Crystal & System & Theory & Remark & O 1s binding energy shift in the initial-state approximation, relative to the O mean in the pristine film [eV] & Initial-state contribution to the O 1s binding energy shift, referenced to the same atom with no defect present [eV] \\
\hline
amorphous 1:4:1 indium-gallium-zinc oxide & O atom (bonded to 1 In and 3 Zn; 3.38 Å from the defect) at interstitial H (charge -1; as a hydroxyl; nearest metals Ga at 2.5 Å, Zn at 2.5 Å, Ga at 2.5 Å, Ga at 2.5 Å and Ga at 2.7 Å) & DFT-r2SCAN & not checked against measurements; a learned potential made the glass; metals trap two of the electrons, and in HSE06 such forms are almost never as stable as charge +1; includes a lasting rearrangement of the glass; without the cell's charged background, about 0.2 eV higher per unit of positive charge; with the core hole its sign may differ & -0.33 & -0.11 \\
In-Ga-O in the amorphous phase (In:Ga at. ratio 3:1) & O atom (bonded to 2 In and 1 Ga; 3.66 Å from the defect) at interstitial H (charge -1; as a hydroxyl; nearest metals Ga at 2.3 Å, In at 2.7 Å, In at 2.8 Å, In at 2.9 Å and In at 3.1 Å) & DFT-r2SCAN & not checked against measurements; a learned potential made the glass; metals trap two of the electrons, and in HSE06 such forms are almost never as stable as charge +1; includes a lasting rearrangement of the glass; without the cell's charged background, about 0.2 eV higher per unit of positive charge; with the core hole its sign may differ & -0.07 & -0.34 \\